Simulation summary

cubic NbC by DFT-PBEsol => formation energy -0.6 eV/atom [experimental value: formation enthalpy = -140.6 kJ/mol (fcc, 298 K)]
cubic TaNiSi (space group #216) by DFT-PBE => formation energy -0.3 eV/atom
Ti3Mo3Al2C4 (space group P3m1) by DFT-PBEsol (remark: doubtful: it includes the strain energy of another functional's geometry) => formation energy -0.6 eV/atom
EuRuSi (space group Pnma) by PBE+U => formation energy -0.4 eV/atom
orthorhombic BaAuFeAs$_2$ (space group #22) by PET-OMat-S (machine-learned potential) => formation energy -0.4 eV/atom
monoclinic Co$_3$Cu$_5$ (space group #10) by DFT (LDA) (remark: doubtful: it includes the strain energy of another functional's geometry) => formation energy 0.2 eV/atom
CsCl-type LiBr by PBE+D3(BJ) => formation energy -1.6 eV/atom [experimental value: LiBr (NaCl type, Fm-3m): formation enthalpy = -83.9 kcal/mol (298 K)]
trigonal PbSiCSn (space group #156) by rVV10 => formation energy 0.4 eV/atom
monoclinic PbSi$_3$C$_3$Sn (space group #8) by DFT-PBEsol => formation energy 0.6 eV/atom
orthorhombic SrTaNb$_2$O$_6$ (space group #38) by DFT-PBE => formation energy -2.3 eV/atom
hexagonal ZrTiN$_2$ (space group #187), starting from the P-6m2 structure by PET-OMAD-S (machine-learned potential) => formation energy -1.8 eV/atom
HfTi3O8 (space group P2) by DFT-PBE => formation energy -3.2 eV/atom